Crystal, Space group, System, Functional, Remark, Result
RhCu₅(110) surface, P4/mmm, 11.0 Å film, HSE06 hybrid DFT, -, vacuum work function 4.62 eV
Pt7Sn, Fm-3m, "neutral Pt-on-Sn antisite, 32-atom cell", DFT (PBEsol), -, DOS near E_F (about ±0.4 eV) 1.146 states/eV per atom
SrCa₂Al(110) surface, P4mm, 10.9 Å film, AM05, -, vacuum work function 1.76 eV
TaV₃Ga₂C₂, P3m1, "Fe_V defect (site 1 of 3), 16.7% Fe", LAK, doubtful, total magnetic moment per cell 2.8 Bohr magnetons
Ta₂Nb₅, C2/m, "Mo_Nb defect (next to 9 Nb and 5 Ta), 1 in 20", r2SCAN meta-GGA, -, cell parameter a 9.868 angstrom; lattice parameter b 4.672 angstrom; c 5.470 angstrom; mean distance between the dopant and its 14 nearest neighbours 3.028 angstrom; atomic volume change ΔΩ/Ω_0 -0.537 %
ordered In₀.₇₅Ga₀.₂₅P₀.₂₅As₀.₇₅, P1, "In_P[0] defect, 32-atom cell, from the pure elements", MACE-MPA-0+D3(BJ) (machine-learned potential), -, formation energy E_f 1.66 eV
CrMo₂CN₂(112̄0) surface, P6̄m2, 8.5 Å film, r2SCAN meta-GGA, -, vacuum work function 4.42 eV
W₂Ru₂CoPdSi₆, Fmm2, -, DFT (PBEsol), -, average volume per atom 15.2 Å³ per atom
RuGeSi(100) surface, P4/nmm, 10.2 Å film, MS2, doubtful: it includes the strain energy of another functional's geometry, surface energy σ 1.52 J/m2
ordered Cd₀.₃₇₅Hg₀.₂₅Zn₀.₃₇₅S, P3m1, "Cdᵢ[0] defect, 48-atom cell, from the pure elements", HSE06 hybrid DFT, -, formation energy E_f 1.68 eV
ScSiSe₃, -, sheet, HSE06 hybrid DFT, -, electron affinity χ 4.61 eV
YSc₂Al, P4mm, "Pb_Al defect, 1 in 8", HSE06 hybrid DFT, -, energy of substitution 0.01 eV